Compound  Space group  Functional  Result
Cl2Cs2F4Te  C2/c, no. 15  r²SCAN  volume 27.7 Å³ per atom
Ca2FeCrO5  Pmc21  r²SCAN+U  calculated least direct gap 1.59 eV